r2SCAN predicts that K2CuF5 in P4/mmm has a mean net atomic charge of K from Bader analysis of 0.91 e, a mean net atomic charge of Cu from Bader analysis of 1.73 e and a mean net atomic charge of F from Bader analysis of -0.71 e.
r2SCAN+rVV10 predicts that C₁₈H₁₄N₄O₂ in P-1 has a mean net atomic charge of C from Bader analysis of 0.32 e, a mean net atomic charge of H from Bader analysis of 0.14 e, a mean net atomic charge of O from Bader analysis of -1.22 e and a mean net atomic charge of N from Bader analysis of -1.32 e.
r2SCAN+U gives BiFeO₆Pt in P-31c a mean net atomic charge of Bi from Bader analysis of 2.47 e, a mean net atomic charge of Fe from Bader analysis of 1.96 e, a mean net atomic charge of Pt from Bader analysis of 1.73 e and a mean net atomic charge of O from Bader analysis of -1.03 e.
r2SCAN predicts that Al₆AuSi₄Sr₂ in R-3m has a mean net atomic charge of Sr from Bader analysis of 1.38 e, a mean net atomic charge of Au from Bader analysis of -3.77 e, a mean net atomic charge of Al from Bader analysis of 1.84 e and a mean net atomic charge of Si from Bader analysis of -2.51 e.
r2SCAN gives RuSi₂Y in Pnma a mean net atomic charge of Y from Bader analysis of 1.67 e, a mean net atomic charge of Ru from Bader analysis of -1.15 e and a mean net atomic charge of Si from Bader analysis of -0.26 e.
r2SCAN predicts that MnPt3 in I4/mmm has a mean net atomic charge of Mn from Bader analysis of 1.11 e and a mean net atomic charge of Pt from Bader analysis of -0.37 e.
r2SCAN predicts that RuSn₄ in I4/mmm has a mean net atomic charge of Ru from Bader analysis of -0.76 e and a mean net atomic charge of Sn from Bader analysis of 0.19 e.
r2SCAN predicts that CoCrFeNi in Pm has a mean net atomic charge of Cr from Bader analysis of 0.71 e, a mean net atomic charge of Fe from Bader analysis of 0.05 e, a mean net atomic charge of Co from Bader analysis of -0.29 e and a mean net atomic charge of Ni from Bader analysis of -0.46 e.
r2SCAN+rVV10 predicts that Bi₂Cs₂KTl in Ibam has a mean net atomic charge of Cs from Bader analysis of 0.69 e, a mean net atomic charge of K from Bader analysis of 0.71 e, a mean net atomic charge of Tl from Bader analysis of 0.00 e and a mean net atomic charge of Bi from Bader analysis of -1.04 e.
r2SCAN predicts that CaLa₂MgRu in P4/mmm has a mean net atomic charge of Ca from Bader analysis of 0.84 e, a mean net atomic charge of La from Bader analysis of 0.72 e, a mean net atomic charge of Mg from Bader analysis of 0.88 e and a mean net atomic charge of Ru from Bader analysis of -2.97 e.
r2SCAN gives GeTiW in Pnma a mean net atomic charge of Ti from Bader analysis of 1.32 e, a mean net atomic charge of W from Bader analysis of -0.15 e and a mean net atomic charge of Ge from Bader analysis of -1.17 e.
r2SCAN predicts that TiNi4Pt7 in P-1 has a mean net atomic charge of Ti from Bader analysis of 1.66 e, a mean net atomic charge of Ni from Bader analysis of 0.37 e and a mean net atomic charge of Pt from Bader analysis of -0.45 e.
r2SCAN predicts that ordered AuIn₀.₅Ga₀.₅ in C2/m has a mean net atomic charge of Au from Bader analysis of -0.73 e, a mean net atomic charge of In from Bader analysis of 0.78 e and a mean net atomic charge of Ga from Bader analysis of 0.68 e.
r2SCAN+rVV10 gives Cl₆HfMg in P-31c a mean net atomic charge of Mg from Bader analysis of 1.74 e, a mean net atomic charge of Hf from Bader analysis of 2.50 e and a mean net atomic charge of Cl from Bader analysis of -0.71 e.
r2SCAN predicts that Co₆FeMn in Amm2 has a mean net atomic charge of Mn from Bader analysis of 0.46 e, a mean net atomic charge of Fe from Bader analysis of 0.25 e and a mean net atomic charge of Co from Bader analysis of -0.12 e.
r2SCAN gives RhSi₂Ti₂ in C2/m a mean net atomic charge of Ti from Bader analysis of 1.37 e, a mean net atomic charge of Rh from Bader analysis of -1.52 e and a mean net atomic charge of Si from Bader analysis of -0.61 e.
r2SCAN gives Ga₅MnRh₄ in P4/mmm a mean net atomic charge of Mn from Bader analysis of 0.30 e, a mean net atomic charge of Rh from Bader analysis of -0.68 e and a mean net atomic charge of Ga from Bader analysis of 0.48 e.
r2SCAN predicts that ZrNi5P2 in Immm has a mean net atomic charge of Zr from Bader analysis of 1.78 e, a mean net atomic charge of Ni from Bader analysis of -0.08 e and a mean net atomic charge of P from Bader analysis of -0.69 e.
r2SCAN predicts that Mg2Rh5AlB2 in P4/mbm has a mean net atomic charge of Mg from Bader analysis of 1.64 e, a mean net atomic charge of Rh from Bader analysis of -1.03 e, a mean net atomic charge of Al from Bader analysis of 1.91 e and a mean net atomic charge of B from Bader analysis of -0.02 e.
r2SCAN+U gives BaLaO₆SrW in P222 a mean net atomic charge of Ba from Bader analysis of 1.58 e, a mean net atomic charge of Sr from Bader analysis of 1.64 e, a mean net atomic charge of La from Bader analysis of 2.08 e, a mean net atomic charge of W from Bader analysis of 2.87 e and a mean net atomic charge of O from Bader analysis of -1.36 e.
r2SCAN gives AgF₇K₃ in Cm a mean net atomic charge of K from Bader analysis of 0.90 e, a mean net atomic charge of Ag from Bader analysis of 1.77 e and a mean net atomic charge of F from Bader analysis of -0.64 e.
r2SCAN predicts that RhSn₅Sr in P4/mmm has a mean net atomic charge of Sr from Bader analysis of 1.31 e, a mean net atomic charge of Rh from Bader analysis of -0.85 e and a mean net atomic charge of Sn from Bader analysis of -0.09 e.
r2SCAN+rVV10 gives InSe₆Sn₃ in P2₁/m a mean net atomic charge of In from Bader analysis of 1.11 e, a mean net atomic charge of Sn from Bader analysis of 1.09 e and a mean net atomic charge of Se from Bader analysis of -0.73 e.
r2SCAN+rVV10 predicts that KS₃U in Pm-3m has a mean net atomic charge of K from Bader analysis of 0.87 e, a mean net atomic charge of U from Bader analysis of 2.17 e and a mean net atomic charge of S from Bader analysis of -1.01 e.